Crystal	Space group	Case	observed	Functional	Result
BiSbS3	R3m	-	-	rev-vdW-DF2	G_Hill 23.02 GPa; VRH-averaged elastic modulus E 56.96 GPa; elastic constant C11 93.88 GPa; elastic constant C12 27.35 GPa; elastic constant C13 20.04 GPa
CoAl3	P42/mnm	-	-	SevenNet-l3i5 (machine-learned potential)	G_Hill 38.93 GPa; VRH-averaged elastic modulus E 105.0 GPa; elastic constant C11 182.7 GPa; elastic constant C12 98.70 GPa; elastic constant C13 94.72 GPa; elastic constant C33 122.8 GPa
HfZrSr₂O₆	P4mm, #99	-	-	SevenNet-l3i5 (machine-learned potential)	G_Hill 65.93 GPa; VRH-averaged elastic modulus E 171.7 GPa; relative total energy (Amm2 phase taken as zero) -0.34 meV/atom; ν_VRH 0.302; polycrystalline longitudinal elastic wave velocity v_l 6.139 km/s; v_t (polycrystal) 3.269 km/s
rocksalt InN	Fm-3m, #225	-	-	GFN1-xTB (tight binding)	G_Hill 72.24 GPa; VRH-averaged elastic modulus E 181.6 GPa; elastic constant C11 287.9 GPa; elastic constant C12 42.55 GPa; elastic constant C44 49.92 GPa; ν_VRH 0.257
VCo₂Si₆	P-3m1, #164	-	-	PET-OMat-S (machine-learned potential)	G_Hill 58.12 GPa; VRH-averaged elastic modulus E 153.7 GPa; elastic constant C11 200.1 GPa; elastic constant C12 124.9 GPa; elastic constant C13 102.4 GPa; elastic constant C33 236.3 GPa
hexagonal WSi₂	-	-	WSi2 (I4/mmm): shear modulus = 204 GPa, Young's modulus = 468 GPa	DFT (r2SCAN)	G_Hill 166.0 GPa; VRH-averaged elastic modulus E 403.9 GPa; elastic constant C11 465.9 GPa; elastic constant C12 82.57 GPa; elastic constant C13 149.4 GPa; elastic constant C33 448.4 GPa
AlRu₂Ga	Fm-3m, #225	in the GaNi₂Al lattice	-	PET-OMat-S (machine-learned potential)	G_Hill 145.5 GPa; VRH-averaged elastic modulus E 382.9 GPa; elastic constant C11 482.4 GPa; elastic constant C12 279.0 GPa; elastic constant C44 184.9 GPa; ν_VRH 0.316
In₂PSb	P-4m2, #115	-	-	MACE-MPA-0+D3(BJ) (machine-learned potential)	G_Hill 18.46 GPa; VRH-averaged elastic modulus E 49.67 GPa; elastic constant C11 84.09 GPa; elastic constant C12 33.84 GPa; elastic constant C13 45.80 GPa; elastic constant C33 64.51 GPa
Zn₃CdSeTe₃	P3m1, #156	-	-	MACE-MPA-0 (machine-learned potential)	G_Hill 18.05 GPa; VRH-averaged elastic modulus E 47.62 GPa; elastic constant C11 69.27 GPa; elastic constant C12 35.51 GPa; elastic constant C13 25.60 GPa; elastic constant C33 83.51 GPa
MgSc₂O₄	R3m, #160	-	-	rigid-ion Morse (force field)	G_Hill 52.11 GPa; VRH-averaged elastic modulus E 141.2 GPa; elastic constant C11 264.7 GPa; elastic constant C12 197.7 GPa; elastic constant C13 86.15 GPa; elastic constant C33 226.1 GPa
B2 NiGa	Pm-3m	-	-	MACE-MPA-0 (machine-learned potential)	G_Hill 35.33 GPa; VRH-averaged elastic modulus E 98.48 GPa; elastic constant C11 168.4 GPa; elastic constant C12 147.4 GPa; elastic constant C44 74.63 GPa; ν_VRH 0.394
B1 AgCl	-	-	shear modulus = 7.94 GPa (rock salt, 295 K, Hill average of single-crystal elastic constants, ultrasonic pulse), Young's modulus = 20 GPa, C11 = 59.6 GPa (cubic, single crystal, 298 K), C12 = 36.2 GPa (NaCl type, single crystal, 298 K), C44 = 6.25 GPa (single crystal, 293 K, ultrasonic), Poisson's ratio = 0.41 (cerargyrite)	PET-OMAD-S (machine-learned potential)	G_Hill 7.98 GPa; VRH-averaged elastic modulus E 22.80 GPa; elastic constant C11 75.25 GPa; elastic constant C12 42.50 GPa; elastic constant C44 4.71 GPa; ν_VRH 0.429
VNbTaN₃	P3m1, #156	-	-	SevenNet-l3i5 (machine-learned potential)	G_Hill 111.3 GPa; VRH-averaged elastic modulus E 283.5 GPa; elastic constant C11 337.2 GPa; elastic constant C12 99.33 GPa; elastic constant C13 132.3 GPa; elastic constant C33 526.0 GPa
SiSn	P3m1, #156	-	-	DFT (r2SCAN)	G_Hill 42.01 GPa; VRH-averaged elastic modulus E 103.2 GPa; elastic constant C11 126.2 GPa; elastic constant C12 35.97 GPa; elastic constant C13 27.55 GPa
vacancy-ordered double perovskite Rb₂SeBr₆	Fm-3m, #225	-	-	DFT-PBEsol	G_Hill 7.21 GPa; VRH-averaged elastic modulus E 18.40 GPa; elastic constant C11 20.55 GPa; elastic constant C12 10.34 GPa; elastic constant C44 9.08 GPa
CoIn2Ni	P4/mmm	-	-	MACE-MPA-0 (machine-learned potential)	G_Hill 47.24 GPa; VRH-averaged elastic modulus E 125.5 GPa; elastic constant C11 202.8 GPa; elastic constant C12 58.84 GPa; elastic constant C13 104.5 GPa; elastic constant C33 159.5 GPa